DFT results

With RPBE//rev-vdW-DF2, we obtain for the reaction Ru(C2H5)Cp(CO)2* + H* → RuCp(CO)2* + C2H6* on Ru(0001) (remark: this method puts whole depositions too far uphill) a reaction energy (each species adsorbed separately) of -1.25 eV.